Computed values

r²SCAN gives Pb4ZrTi3O12 (I4mm, No. 107) a minimum Ti–O interatomic distance of 1.74 Å, a minimum Zr–O interatomic distance of 1.96 Å and a minimum Pb–O interatomic distance of 2.46 Å.